DFT results

The V_Mg defect in ordered Mg0.5Cd0.5Te (space group I-42d) (optimal growth conditions for forming the defect) was studied in r2SCAN+rVV10 with HSE06 band edges (remark: further charges may be stable), where its defect formation energy E^f for a mid-gap Fermi level equals 1.32 eV. Within r2SCAN+rVV10 with HSE06 band edges, the F_O defect in smirnite (Bi2O2(TeO3)) (growth environment most conducive to this defect, lattice site 4c (0.21, 0.25, 0.35)) is found to have a defect formation energy E^f for a mid-gap Fermi level of -0.37 eV. Within r2SCAN+rVV10 with HSE06 band edges, the F_O defect in ilmenite-type TiSnO3 (space group R-3) (optimal growth conditions for forming the defect) is found to have a defect formation energy E^f for a mid-gap Fermi level of 0.47 eV. The S_Se defect in indium selenide (In6Se7) (space group P21/m) (Wyckoff position 2e (0.16, 0.25, 0.49), at the chemical potential limit most favorable to the defect) was studied in r2SCAN+rVV10 with HSE06 band edges, where its defect formation energy E^f for a mid-gap Fermi level equals 0.08 eV.